Calculated properties

Q: What does RPBE on rescaled r2SCAN geometries give for molybdenum phosphide (P6̄m2, no. 187) (remark: not checked against measurements)?
A: The bulk Sharvin conductance per unit area in the [21̄1̄0] direction at 300 K is 0.604 ×10¹⁵ S/m².

Task: estimate the r2SCAN meta-GGA result for an O atom (bonded to 2 In and 1 Ga; to 3 In and 1 Ga without the defect; 2.36 Å from the defect) at an O vacancy holding one H (charge +1; as H on metal; the missing O was bonded to 3 In and 1 Ga; nearest metals In at 1.9 Å, In at 2.1 Å, Ga at 2.4 Å, In at 2.4 Å and Ga at 3.3 Å) in am-InGaZnO₄ (remark: such values missed their lab check; a learned potential made the glass; includes a lasting rearrangement of the glass).
Answer: C_Q(¹⁷O) 5.99 MHz and EFG asymmetry parameter η 0.19

Q: What does DFT-LDA give for cubic zinc-blende Al₀.₈₃Sc₀.₁₇N with 16.7% of the cations substituted by Ga (fully relaxed Al₃₂Sc₈Ga₈N₄₈ supercell, one special quasi-random structure)?
A: The unit-cell parameter a is 4.438 Å.

Q: What does r2SCAN on r2SCAN+rVV10 geometries give for the reaction Si-O + HCl → Si-Cl + H-O of one molecule with one Si-O bond in fluorine-doped silicate glass (SiOF) with 7 at% F (Si₃₆F₈O₆₈ supercell) (one site chosen for a low-lying TS, d(Si–O) = 1.63 Å, ∠Si–O–Si = 132°, 4 O on the attacked Si, 2 Si on the leaving O) (remark: not checked against measurements; the glass is a bond-switching model)?
A: The pre-reaction complex (PRC) formation energy from the free gas molecule and the empty glass host is -0.23 eV.

Task: estimate the PBE0-D3(BJ) result for the gas-phase reaction TaCl4(NHEt) → TaHCl4 + HN=CHMe (remark: not checked against measurements; the saddle lies below the separated products).
Answer: ΔH‡_298K for a single step 158.1 kJ/mol and Δ‡S (one step, 298 K, 1 bar) -8 J/(mol K)

Q: What does PBEsol on r2SCAN geometries give for interstitial Ru (Ruᵢ) diffusion in zirconium (P6₃/mmc, no. 194) (remark: not checked against measurements; activation energies built on it missed their lab check)?
A: The Em (3D) is 0.26 eV.

Task: estimate the r2SCAN molecular dynamics result for the Mg primary knock-on atom (PKA) in magnesium oxide (Fm3̄m, no. 225) ([-0.03 0.87 1] knock-on in a 184-atom cell at 0 K, 6-fold coordinated by O, launched 41° from the vector to a bonded neighbour, initial line of flight passing 0.2 Å from the Mg atom 3.0 Å ahead).
Answer: peak kinetic energy of the most energetic secondary recoil for a primary recoil of 11.9 eV 2.1 eV, peak kinetic energy of the most energetic secondary recoil for a primary recoil of 17.2 eV 4.1 eV, peak kinetic energy of the most energetic secondary recoil for a primary recoil of 20.6 eV 6.0 eV, peak kinetic energy of the most energetic secondary recoil for a primary recoil of 24.8 eV 8.6 eV, peak kinetic energy of the most energetic secondary recoil for a primary recoil of 29.7 eV 12.1 eV and peak kinetic energy of the most energetic secondary recoil for a primary recoil of 35.7 eV 17.0 eV

Q: What does ωB97M-V/SMD//B3LYP-D4 with no outer waters give for the aqueous conversion of [CoF3(OH)(H2O)2]⁻ (octahedral, singlet) to [CoF3(OH)(H2O)]⁻ (trigonal bipyramidal, quintet) (balanced by liquid water) (remark: not checked against measurements; a species may have a lower form)?
A: The standard Gibbs free energy change at 25 °C is -18.9 kJ/mol.